Simulation summary

## TaW3 (space group Ama2)
PET-MAD-S 1.6 (machine-learned potential) results
Hill shear modulus: 112.2 GPa
Hill-averaged Young's modulus: 288.8 GPa
Hill-averaged Poisson ratio: 0.288
polycrystalline longitudinal sound velocity: 4.540 km s⁻¹
polycrystalline shear wave velocity: 2.479 km s⁻¹
elastic Debye temperature θD: 322.3 K

## SiGe (space group P3m1)
PET-OMat-S (machine-learned potential) results
Hill shear modulus: 52.76 GPa
Hill-averaged Young's modulus: 127.3 GPa
single-crystal elastic constant C11: 147.0 GPa
single-crystal elastic constant C12: 42.23 GPa
single-crystal elastic constant C13: 26.73 GPa
single-crystal elastic constant C33: 165.5 GPa

## tetragonal PbSn4S5 (space group I4/mmm, No. 139)
PET-OMAD-S (machine-learned potential) results
Hill shear modulus: 25.05 GPa
Hill-averaged Young's modulus: 65.94 GPa
single-crystal elastic constant C11: 93.47 GPa
single-crystal elastic constant C12: 69.91 GPa
single-crystal elastic constant C13: 15.90 GPa
single-crystal elastic constant C33: 147.4 GPa

## InScSe3 (space group P63/mmc)
PW91 results
Hill shear modulus: 13.57 GPa
Hill-averaged Young's modulus: 37.63 GPa
single-crystal elastic constant C11: 75.57 GPa
single-crystal elastic constant C12: 66.94 GPa
single-crystal elastic constant C13: 26.12 GPa
single-crystal elastic constant C33: 107.5 GPa

## tetragonal CSi7 (space group P-4m2, No. 115)
PET-OMat-S (machine-learned potential) results
Hill shear modulus: 65.16 GPa
Hill-averaged Young's modulus: 160.9 GPa
single-crystal elastic constant C11: 187.3 GPa
single-crystal elastic constant C12: 45.49 GPa
single-crystal elastic constant C13: 67.08 GPa
single-crystal elastic constant C33: 175.5 GPa

## Pd2SbHg (space group Fm-3m)
SevenNet-l3i5 (machine-learned potential) results
Hill shear modulus: 11.01 GPa
Hill-averaged Young's modulus: 31.97 GPa
single-crystal elastic constant C11: 118.4 GPa
single-crystal elastic constant C12: 109.3 GPa
single-crystal elastic constant C44: 19.64 GPa
Hill-averaged Poisson ratio: 0.453

## monoclinic InGaBP3 (space group Cm, No. 8)
MACE-MPA-0 (machine-learned potential) results
Hill shear modulus: 29.43 GPa
Hill-averaged Young's modulus: 78.25 GPa

## cubic Mn (manganese metal) (space group Fm-3m, No. 225)
PET-OMat-S (machine-learned potential) results
Hill shear modulus: 60.37 GPa
Hill-averaged Young's modulus: 142.9 GPa
single-crystal elastic constant C11: 96.37 GPa
single-crystal elastic constant C12: 64.56 GPa
single-crystal elastic constant C44: 134.4 GPa
Hill-averaged Poisson ratio: 0.183
observed: Mn (I-43m): shear modulus 79.4 GPa, Young's modulus 201 GPa (293 K); Mn (α, complex cubic, I-43m): Poisson's ratio 0.24